Cu adatom on a pseudomorphic monolayer of Pd on Cu(111) by transition-state theory on RPBE (remark: not checked against measurements; the adatom is metastable, as it's lower once it enters or rearranges the surface; the adatom is partly embedded, or the surface buckles under it; the added element's arrangement is assumed; the prefactor is assumed, and may be tenfold off; only a scale, as the barrier is under 3 kT) → hopping rate per path in the easiest direction at 25 °C 1e+12 s⁻¹, hopping rate per path in the easiest direction at 100 °C 1.8e+12 s⁻¹, hopping rate per path in the easiest direction at 250 °C 3.8e+12 s⁻¹, hopping rate per path in the easiest direction at 400 °C 6.2e+12 s⁻¹
one adsorbed Pt atom on an Ru(0001) substrate by transition-state theory on r2SCAN+rVV10 (remark: this method missed its lab check on barriers) → hopping rate per path in the easiest direction at 25 °C 2.7e+07 s⁻¹, hopping rate per path in the easiest direction at 100 °C 2.5e+08 s⁻¹, hopping rate per path in the easiest direction at 250 °C 3.2e+09 s⁻¹, hopping rate per path in the easiest direction at 400 °C 1.3e+10 s⁻¹
isolated ruthenium adatom on the (110) surface of molybdenum subjected to 1.5% tensile biaxial strain by transition-state theory on RPBE with r2SCAN+rVV10's prefactor (remark: not checked against measurements) → hopping rate per path in the easiest direction at 25 °C 9.7 s⁻¹, hopping rate per path in the easiest direction at 100 °C 1800 s⁻¹, hopping rate per path in the easiest direction at 250 °C 680000 s⁻¹, hopping rate per path in the easiest direction at 400 °C 1.8e+07 s⁻¹
isolated Ir adatom on O-covered W(110) (0.5 ML O in threefold hollows, 2×1 structure) by transition-state theory on RPBE with r2SCAN+rVV10's prefactor (remark: the same calculation in r2SCAN+rVV10 missed its lab check on barriers) → hopping rate per path in the easiest direction at 25 °C 9.1e-08 s⁻¹, hopping rate per path in the easiest direction at 100 °C 0.00069 s⁻¹, hopping rate per path in the easiest direction at 250 °C 18 s⁻¹, hopping rate per path in the easiest direction at 400 °C 5200 s⁻¹